DFT results

DFT-r2SCAN gives NaPt₂S₃ in R3̄m an energy of formation of -0.74 eV per atom.

DFT (LDA) gives Ca₄Au₂PbBi in R3̄m (remark: doubtful: it includes the strain energy of another functional's geometry) an energy of formation of -0.78 eV per atom.

DFT-PBEsol gives Ga5P2As3 in R3m (on the lattice of In5P2As3) a mean distance to the nearest neighbour of 2.571 Å and a mean distance from the Ga site to its 4 nearest neighbours of 2.599 Å.

DFT-PBEsol predicts that ZnS in P6₃mc (+2% biaxial strain in the (0001) plane) has a hole mass (harmonic mean over directions) of 0.369 m_e, an energy relative to the unstrained cell of 6.803 meV/atom and a mean in-plane stress, positive in tension of 2.994 GPa. Experimentally, unstrained ZnS (phase not stated) has a hole mass of 0.59 m_e.

DFT-r2SCAN predicts that a 2D form of TlGaS₂ (remark: doubtful) has an ionization potential of 6.90 eV.

DFT (LDA) gives AuSiAs in F4̄3m an energy of formation of 0.19 eV per atom.

PET-MAD-S 1.6 (machine-learned potential) gives Sr₄ScNbSe₈ in C2/m a volume of 28.9 Å³ per atom.

DFT-PBEsol predicts that TiTa₇Al₂C₆ in P3m1 (-0.5% biaxial strain in the (0001) plane) has a density of states within about 0.4 eV of the Fermi level of 0.247 states/eV per atom, an energy relative to the unstrained cell of 1.099 meV/atom and a mean in-plane stress, positive in tension of -2.591 GPa.

WC predicts that a 2D form of InSbSeTe₂ has a computed band gap of 0.51 eV.

B3LYP gives ScYAl₂O₆ in P3̄m1 a computed smallest direct gap of 6.475 eV.

rev-vdW-DF2 gives CrTe₂ in Pa3̄ (remark: doubtful: differences from other cells or methods may come from unequal k-meshes, smearings or other settings) a spin polarisation near the Fermi level of -3.22 %.

DFT-HSE06 gives GeSe in P63/mmc a computed band gap of 0.00 eV. Experimentally, GeSe (orthorhombic, Pnma) has a band gap of 1.16 eV.